DFT results

With DFT-r2SCAN, we obtain for Th3P2N2 (R-3m) an energy of formation of -1.85 eV per atom. With r2SCAN+rVV10, we obtain for ZnAl2GeSe6 (P-4) an energy of formation of -0.77 eV per atom. Calculations on Fe3O4F (#63) with DFT-r2SCAN yield an energy of formation of -1.76 eV per atom. Calculations on Ga2TaSe5 (P-1) with r2SCAN+rVV10 yield an energy of formation of -0.70 eV per atom. With DFT-r2SCAN, we obtain for LaNbSn2 (#12) an energy of formation of -0.55 eV per atom. With DFT-r2SCAN, we obtain for NaZnBi6 (#156) an energy of formation of -0.10 eV per atom. Calculations on TiVO4 (#10) with r2SCAN+U yield an energy of formation of -2.86 eV per atom. With DFT-r2SCAN, we obtain for Zn3MoO5 (#143) an energy of formation of -1.76 eV per atom. Calculations on Mg4Si2O7(OH)2 (#44) with r2SCAN+rVV10 yield an energy of formation of -2.68 eV per atom. With DFT-r2SCAN, we obtain for Ag3Fe3Al2O3F12 (R32) an energy of formation of -2.43 eV per atom. With DFT-r2SCAN, we obtain for Rh4O3 (#166) an energy of formation of -0.47 eV per atom. With DFT-r2SCAN, we obtain for Fe2CuGe (#123) an energy of formation of 0.01 eV per atom. With DFT-r2SCAN, we obtain for YInW2N6 (P21/c) an energy of formation of -0.73 eV per atom. With DFT-r2SCAN, we obtain for Fe2P-type Pt2Ge (#189) an energy of formation of -0.36 eV per atom. With DFT-r2SCAN, we obtain for HfGe2N4 (#164) an energy of formation of -0.67 eV per atom. Calculations on ErH2(BH4) (P-1) with r2SCAN+rVV10 yield an energy of formation of -0.42 eV per atom. Calculations on TaNb2Se5 (#11) (nonmagnetic calculation) with r2SCAN+rVV10 yield an energy of formation of -0.99 eV per atom. Calculations on Rh(NO2)3 (#148) with DFT-r2SCAN yield an energy of formation of -0.36 eV per atom. With DFT-r2SCAN, we obtain for Fe5Pd (P4/mmm) an energy of formation of -0.04 eV per atom. Calculations on ZrNiCu2 (#59) with DFT-r2SCAN yield an energy of formation of -0.25 eV per atom. Calculations on SrCaFeNbO6 (#15) with DFT-r2SCAN yield an energy of formation of -2.84 eV per atom. With DFT-r2SCAN, we obtain for Mg2TaO4 (#51) an energy of formation of -2.91 eV per atom. With DFT-r2SCAN, we obtain for CoAl2 (#14) an energy of formation of -0.30 eV per atom. Calculations on Cu2TaAl (C2/m) with DFT-r2SCAN yield an energy of formation of -0.14 eV per atom. With DFT-r2SCAN, we obtain for Y2Pt3Si (P-1) an energy of formation of -1.28 eV per atom. With DFT-r2SCAN, we obtain for RbNaRuO4 (#188) an energy of formation of -1.42 eV per atom. With DFT-r2SCAN, we obtain for Bi4Se5 (#164) an energy of formation of -0.40 eV per atom. Calculations on FeGeTe3 (#6) with r2SCAN+rVV10 yield an energy of formation of -0.02 eV per atom. With r2SCAN+rVV10, we obtain for HgThSe4 (#2) an energy of formation of -1.11 eV per atom. When CrO2 (TiO2 type) is measured, the formation enthalpy is -598 kJ/mol. Calculations on chromium(IV) oxide (#59) with r2SCAN+rVV10 yield an energy of formation of -2.07 eV per atom. With DFT-PBEsol, we obtain for Mo2Mn3Si (#194) an energy of formation of -0.25 eV per atom. Calculations on RbKLiAlH6 (#166) with DFT-r2SCAN yield an energy of formation of -0.36 eV per atom.